DFT results

| compound | space group | functional | remark | ΔH_mix relative to Al₄CO₄ (Cmc21) and Al₄CS₄ (Cmc21) [meV atom⁻¹] |
|---|---|---|---|---|
| Al₄CO₂S₂ | Cmc2₁ | HSE06 hybrid DFT | doubtful: the cell and its end members may not have kept one structure | 114.7 |